dehydrated surface of amorphous SiO<sub>2</sub> bearing strained, exposed Si centers and 1.4 free OH groups per square nanometer, PH3 adsorbed, in-plane cell area 1.45 nm² by rev-vdW-DF2//r2SCAN+rVV10 (remark: not checked against measurements; one patch of a glass that a learned potential made; the slab has a lower form) -> molecular adsorption energy (negative if bound) -0.61 eV
gas-phase dissociation SnCl2(SMe2)⁺ → SnCl2⁺ + Me2S by ωB97M-V//ωB97X-D3(BJ) (remark: not checked against measurements) -> dissociation energy at 0 K 2.30 eV
the reaction cyclo[C(CHC)CCHCHCH]* → cyclo[C(CHC)CCCHCH]* + H* on Rh(211) by optB88-vdW//rev-vdW-DF2 (remark: the same calculation in rev-vdW-DF2 missed its lab check) -> activation barrier from the adsorbed reactant 0.75 eV
low-density amorphous structure of InGaZnO<sub>4</sub> at 4.75 grams per cubic centimetre, O atom (of a hydroxyl; neighbours Zn at 1.90 Å (which has 4 O), In at 2.12 Å (5 O); H at 0.992 Å; 0.99 Å from the defect) at interstitial H (charge -1; as a hydroxyl; nearest metals Zn at 2.5 Å, In at 2.7 Å, In at 2.7 Å, Ga at 2.9 Å and Ga at 3.6 Å) by LAK ΔSCF on r2SCAN geometries (remark: a learned potential made the glass; it may ionize in a larger cell; metals trap two of the electrons, and in HSE06 such forms are almost never as stable as charge +1; without the cell's charged background, about 0.2 eV higher per unit of positive charge) -> core-level O 1s binding-energy shift (relative to its element's mean in the defect-free film) 0.74 eV
clean Mo(110), reaction HfCl4 → HfCl4* (between the inhibitors) at a full inhibitor layer of (dimethylamino)trimethylsilane (bound by SiMe3(NMe2) → SiC5H14N* + ½ H2; 2.0 per nm²), cell footprint 1.54 nm², gas pressure set to 10 Pa by transition-state theory on r2SCAN+rVV10 (remark: not checked against measurements; from a constrained structure, not a true saddle; the inhibitors move aside, over an unknown barrier; the top may be a constrained point on the way into the layer; with estimated vibrations) -> log10 of the net rate per site in s⁻¹, ignoring competing reactions (150 °C) 0.8, log10 of the net rate per site in s⁻¹, ignoring competing reactions (250 °C) 0.6, log10 of the net rate per site in s⁻¹, ignoring competing reactions (350 °C) 0.3
fluorinated α-Al<sub>2</sub>O<sub>3</sub>(0001) surface bearing 15.3 bridging F/nm², after 0.7 O/nm² were each substituted by 2 F, removal of one surface atom as AlF3(g), 1.37 nm² slab cell by RPBE//r2SCAN+rVV10 (remark: not checked against measurements; a rebuilt layer, which a real surface needn't reach; an upper bound) -> removal energy (at the easiest site found, with any ligands taken from the surface) 2.09 eV
amorphous Si3N4 with 4.3 NH2 and 4.3 NH per nm², reaction [C2H2N3]* + HfCl4 → Cl* + [C2H2N3]HfCl3 at a full inhibitor layer of 1,2,4-triazole (bound by triazole + NH2* → C2H2N3* + NH3; 3.4 per nm²), 1.16 nm² cell, gas at 10 Pa by transition-state theory on r2SCAN+rVV10 (remark: not checked against measurements; its edge-sharing tetrahedra may be unusually reactive; one patch of a glass that a learned potential made; the slab has a lower form; with estimated vibrations) -> log10 of the prefactor of the reaction from the adsorbed state in s⁻¹ (250 °C) 12.8, log10 of the rate constant of the reaction from the adsorbed state in s⁻¹ (250 °C) -10.1
Ge-Ge bond oxidation by HO<sub>2</sub>⁻ in water (Ge cluster model Ge(GeH<sub>3</sub>)<sub>2</sub>F-GeH<sub>3</sub>), 3 more waters included explicitly, 1 mol dm⁻³ etchant, oxidation proceeds stepwise by B3LYP-D4/C-PCM (remark: this method missed its lab check; ωB97M-V's barriers for Ge and SiGe are far above those from measured etch rates) -> Gibbs energy rise at 25 °C (between the two points that set ωB97M-V's barrier) 63.6 kJ/mol
gaseous InCl3(thf)⁻, doublet, in loosely held pieces, anion of: trichloro(tetrahydrofuran)indium by ωB97X-D3(BJ) -> shortest In-Cl distance 2.421 Å, In-O distance 5.338 Å
planar-constrained hexagonal h-Al<sub>0.67</sub>Sc<sub>0.33</sub>N with 2.08% of the cations replaced by Y, stress-free, Al<sub>31</sub>Sc<sub>16</sub>YN<sub>48</sub> SQS supercell, one configuration by DFT-LDA (remark: not checked against measurements) -> lattice constant a 3.424 Å, lattice constant c 4.243 Å
4H-SiC, nitrogen in an interstitial position, 4H polytype, charge -1, atom: Si with 1 N at 1.63 Å and 3 C at 1.85 to 1.88 Å, 1.6 Å from the defect by HSE06 ΔSCF on r2SCAN geometries (remark: such values missed their lab check; the frozen core may make Si's shifts 10 to 20% too large) -> core-level Si 2p binding-energy shift (relative to the same site in the perfect crystal) -1.01 eV, core-level Si 2p binding-energy shift (relative to the mean over Si's sites in the perfect crystal) -0.99 eV
Ru(CH<sub>2</sub>CHCHCH<sub>2</sub>)(a) → Ru(CH<sub>2</sub>CHCHCH)(a) + H(a) on the Ru(10-15) facet by RPBE//rev-vdW-DF2 -> activation barrier from the adsorbed reactant 0.63 eV
β-Ga<sub>2</sub>O<sub>3</sub> [C2/m, No. 12], arsenic-for-oxygen substitution, O sublattice position coordinated by 3 Ga atoms, mean separation 1.87 Å, total spin magnetization 1 μB (charge state +2), 0 μB (charge state +1), metastable state of the +2 defect by DD-r2SCAN (remark: one charge is never the lowest (negative U); the host also self-traps holes; such values missed their lab check) -> vertical emission energy if radiative (hole capture at charge +1) 0.78 eV, vertical photoionization energy (hole release from charge +2) 3.19 eV
system of two uncharged P atoms in free space, lowest-energy electronic solution found, vs. two non-interacting atoms by scalar-relativistic r2SCAN (remark: not checked against measurements) -> interaction energy (0.125 Å apart) 11334.9 eV, interaction energy (0.15 Å apart) 8301.0 eV, interaction energy (0.2 Å apart) 4819.5 eV, interaction energy (0.25 Å apart) 3029.7 eV, interaction energy (0.3 Å apart) 2041.7 eV, interaction energy (0.35 Å apart) 1465.4 eV
Al–I scission in adsorbed Al(N(CH<sub>3</sub>)<sub>2</sub>)2I yielding surface-bound Al(N(CH<sub>3</sub>)<sub>2</sub>)2 and I fragments on Al/Sc-terminated Al<sub>3</sub>Sc(111) by harmonic transition-state theory on r2SCAN+rVV10//rev-vdW-DF2 (remark: the same calculation in rev-vdW-DF2 missed its lab check on barriers; no saddle, as the path falls straight to the products) -> log10 of the backward rate constant in s⁻¹ (300 °C, per site at unit coverages) 9.6, log10 of the reaction probability per collision from the gas (300 °C) 0.0
CNH<sub>2</sub>(ads) → CNH(ads) + H(ads) on Al-terminated Al<sub>3</sub>Ta(110) by r2SCAN+rVV10//rev-vdW-DF2 (remark: not checked against measurements) -> reaction energy (each species adsorbed separately) 0.46 eV
a-InGaZnO (In:Ga:Zn = 1:3:2), O atom (bonded to 1 In, 1 Ga and 1 Zn; 3.15 Å from the defect) at an O vacancy (charge 0; the missing O was bonded to 2 Ga and 1 Zn; nearest metals Ga at 1.5 Å, Ga at 1.8 Å, Zn at 2.7 Å, Ga at 3.4 Å and Zn at 3.5 Å) by HSE06 on r2SCAN geometries (remark: such values missed their lab check; a learned potential made the glass) -> quadrupole coupling C_Q of ¹⁷O 4.46 MHz
diamond cubic Si [Fd-3m, No. 227], oxygen–carbon complex (O<sub>i</sub>–C<sub>i</sub>), charge +1, Cs symmetry, local vibrational mode: the 2nd highest of 4 by HSE06 at r2SCAN's lattice -> harmonic wavenumber (64-site cell, one k-point) 796 cm-1
the gas-phase reaction AlH2(OMe) → AlH + MeOH by ωB97M-V//PBE0-D3(BJ) (remark: not checked against measurements) -> activation enthalpy at 298 K (one step) 295.3 kJ/mol, Gibbs energy of activation at 298 K and 1 bar (one step) 293 kJ/mol, Gibbs energy of activation at 500 K and 1 bar (one step) 292 kJ/mol, Gibbs energy of activation at 700 K and 1 bar (one step) 291 kJ/mol
unsupported 6-cation-layer HfO<sub>2</sub> (100) slab cleaved from the monoclinic P21/c phase, double-sided HF adsorption, 2 per side per 27 Å² cell by r2SCAN+rVV10 (remark: not checked against measurements) -> surface stress along the cell's 5.18 Å edge (positive if tensile) -0.53 N/m, surface stress perpendicular to the cell's 5.18 Å edge (positive if tensile) 0.96 N/m, magnitude of the shear surface stress along the cell's 5.18 Å edge 0.00 N/m
phosphorus segregated at the Mo(110)∥Ru(0001) coincidence interface, solute coverage 1 atom per 1.05 nm², 15:16 coincidence cell, 24.7° rotation, Ru strained 3% and 0.9% by r²SCAN (remark: this method missed its lab check; an idealized interface, with no sites tried inside the Ru) -> Rice-Wang change in the work of separation per solute atom (negative if embrittling) (solute on the Mo fracture surface) -1.33 eV, change in the work of separation per area (solute on the Mo fracture surface) -0.20 J/m²
a stack of amorphous HfO2 between Ti3AlC(001) electrodes, interface 1 by GGA-PBEsol (remark: one small model of the interface; the same calculation in HSE06 failed its lab check on electron barriers) -> hole barrier from the Fermi level to the oxide's VBM 3.14 eV
wurtzite-type CoO(0001) surface with a bridging OH coverage of 5.7 nm⁻² (model of the native oxide of Co), reaction O-H* + Hf(NEtMe)4 → O-Hf(NEtMe)3* + HNEtMe (Hf(NEtMe)4 = tetrakis(ethylmethylamido)hafnium), in-plane cell area 1.40 nm² by rev-vdW-DF2//r2SCAN+rVV10 (remark: r2SCAN+rVV10 missed its lab check on barriers; includes a rearrangement of the surface; this method nearly closes the oxide's gap) -> activation barrier (from the adsorbed state) 0.21 eV
bare, unpassivated (110) NiAl, Co atom (bonded to 7 C, and to Al of the surface) of intact adsorbed CoCp(CO)2, at a coverage of 1.08/nm² by r2SCAN ΔSCF on r2SCAN+rVV10 geometries (remark: its lab check passed, but had no case like this; its calibration, in a metal, may not carry over; less sure for a transition metal in a compound) -> core-level Co 2p3/2 binding energy (from the Fermi level, calibrated to one measured line) 779.05 eV